First-principles data

[transition-state theory on rev-vdW-DF2//r²SCAN+rVV10] bare (110) face of molybdenum, reaction C7H15F3NSi* → CH2* + C6H13F3NSi* at a full inhibitor layer of (dimethylamino)dimethyl(3,3,3-trifluoropropyl)silane (bound by SiMe2(C2H4CF3)(NMe2) → SiC7H15NF3* + ½ H2; 2.0 per nm²), 1.54 nm² cell (remark: r2SCAN+rVV10 missed its lab check on layers' densities and losses; the reference surface relaxed to a lower form; with estimated vibrations): Arrhenius activation energy of the forward reaction at 250 °C = 0.29 eV, decadic logarithm of the rate constant for the forward step in s⁻¹ at 250 °C = 10.2, log10 of the gross forward rate per site in s⁻¹ at 250 °C, not corrected for the reverse reaction = 10.2
[transition-state theory on r²SCAN+rVV10] amorphous Al2O3 with 7.2 OH per nm², reaction C7H18NO3Si* + H* → C7H19NO3Si at a full inhibitor layer of (3-aminopropyl)triethoxysilane (bound by APTES + H* → SiC7H18NO2* + C2H6O; 0.9 per nm²), 1.11 nm² cell (remark: this method missed its lab check on layers' densities and losses; one patch of a glass that a learned potential made; the slab has a lower form): Arrhenius activation energy of the forward reaction at 250 °C = 0.71 eV, decadic logarithm of the prefactor k_0 (in s⁻¹) for the forward step at 250 °C = 13.1, decadic logarithm of the rate constant for the forward step in s⁻¹ at 250 °C = 6.2, log10 of the backward rate constant (s⁻¹) at 250 °C = 11.5, E_a for desorption of the gaseous product (Arrhenius, 250 °C) = 1.88 eV, log10 of the pre-exponential factor for product desorption in s⁻¹ at 250 °C = 19.7
[transition-state theory on optB88-vdW//r²SCAN+rVV10] hydroxylated monoclinic HfO2(-111), with 2.3 terminal OH and 2.3 bridging OH per nm², reaction C3H9OSi* + H* → C3H10OSi at a full inhibitor layer of (dimethylamino)trimethylsilane (bound by SiMe3(NMe2) + H* → SiC3H9* + C2H7N; 3.1 per nm²), 1.31 nm² cell (remark: r2SCAN+rVV10 missed its lab check on layers' densities and losses; a lower path may exist): Arrhenius activation energy of the forward reaction at 250 °C = 0.81 eV, decadic logarithm of the rate constant for the forward step in s⁻¹ at 250 °C = 5.6, log10 of the backward rate constant (s⁻¹) at 250 °C = 10.7
[transition-state theory on rev-vdW-DF2//r²SCAN+rVV10] TiN (100), bare, reaction C2H5S* → C2H4 + S* + H* at a full inhibitor layer of diethyl sulfide (bound by Et2S → C2H5S* + C2H5*; 2.2 per nm²), 1.78 nm² cell (remark: r2SCAN+rVV10 missed its lab check on layers' densities and losses; with estimated vibrations): Arrhenius activation energy of the forward reaction at 250 °C = 1.86 eV, decadic logarithm of the rate constant for the forward step in s⁻¹ at 250 °C = -4.3, log10 of the backward rate constant (s⁻¹) at 250 °C = 9.3, E_a for desorption of the gaseous product (Arrhenius, 250 °C) = 0.32 eV, log10 of the rate coefficient for desorption of the gaseous product in s⁻¹ at 250 °C = 12.5
[transition-state theory on rev-vdW-DF2//r²SCAN+rVV10] disordered RuO2 adlayer on Ru(0001) with surface OH coverage of 3.8 per nm² (model of native RuOx on Ru), reaction C4H9S* → C4H8 + S* + H* at a full inhibitor layer of butanethiol (bound by BuSH + OH* → C4H9S* + H2O; 3.8 per nm²), 1.57 nm² cell (remark: r2SCAN+rVV10 missed its lab check on layers' densities and losses; its electronic state is in doubt; one patch of a glass that a learned potential made): Arrhenius activation energy of the forward reaction at 250 °C = 1.53 eV, decadic logarithm of the rate constant for the forward step in s⁻¹ at 250 °C = -1.4, log10 of the backward rate constant (s⁻¹) at 250 °C = 5.4, E_a for desorption of the gaseous product (Arrhenius, 250 °C) = 0.54 eV, log10 of the rate coefficient for desorption of the gaseous product in s⁻¹ at 250 °C = 11.6
[transition-state theory on optB88-vdW//r²SCAN+rVV10] bare (111) face of copper, reaction C4H11O3Si* → C4H9* + H2O3Si* at a full inhibitor layer of butyltrihydroxysilane (bound by Si(nBu)(OH)3 → SiC4H11O3* + ½ H2; 5.4 per nm²), 1.48 nm² cell (remark: r2SCAN+rVV10 missed its lab check on layers' densities and losses; the reference surface relaxed to a lower form; with estimated vibrations): Arrhenius activation energy of the forward reaction at 250 °C = 2.89 eV, decadic logarithm of the rate constant for the forward step in s⁻¹ at 250 °C = -14.2, log10 of the gross forward rate per site in s⁻¹ at 250 °C, not corrected for the reverse reaction = -14.2
[transition-state theory on r²SCAN+rVV10] bare (110) face of tungsten, reaction C6H13F3NSi* → C3H4F3* + C3H9NSi* at a full inhibitor layer of (dimethylamino)dimethyl(3,3,3-trifluoropropyl)silane (bound by SiMe2(C2H4CF3)(NMe2) → SiC6H13NF3* + CH3*; 1.3 per nm²), 1.48 nm² cell (remark: this method missed its lab check on layers' densities and losses; with estimated vibrations): Arrhenius activation energy of the forward reaction at 250 °C = 0.70 eV, decadic logarithm of the prefactor k_0 (in s⁻¹) for the forward step at 250 °C = 13.2, decadic logarithm of the rate constant for the forward step in s⁻¹ at 250 °C = 6.4, log10 of the gross forward rate per site in s⁻¹ at 250 °C, not corrected for the reverse reaction = 6.4
[transition-state theory on optB88-vdW//r²SCAN+rVV10] bare (0001) face of cobalt, reaction C5H14NSi* → CH3* + C4H11NSi* at a full inhibitor layer of (dimethylamino)trimethylsilane (bound by SiMe3(NMe2) → SiC5H14N* + ½ H2; 2.0 per nm²), 1.47 nm² cell (remark: r2SCAN+rVV10 missed its lab check on layers' densities and losses; with estimated vibrations): Arrhenius activation energy of the forward reaction at 250 °C = 0.99 eV, decadic logarithm of the rate constant for the forward step in s⁻¹ at 250 °C = 3.0, log10 of the gross forward rate per site in s⁻¹ at 250 °C, not corrected for the reverse reaction = 3.0